Computed values

According to HSE06, Na3Ag3HgCl8 (#166) has a computed least direct gap of 3.42 eV, a computed band gap with spin-orbit coupling of 3.39 eV and a computed least direct gap with spin-orbit coupling of 3.39 eV. According to HSE06, CsCaScBr6 (P312) has a computed least direct gap of 4.93 eV, a computed band gap with spin-orbit coupling of 4.75 eV and a computed least direct gap with spin-orbit coupling of 4.79 eV. At the HSE06 level, La(SeO3)F (P21/m) shows a computed least direct gap of 5.81 eV and a computed band gap with spin-orbit coupling of 5.68 eV. According to HSE06, SrY2PdO5 (P4/mbm) has a computed least direct gap of 4.21 eV and a computed band gap with spin-orbit coupling of 4.02 eV.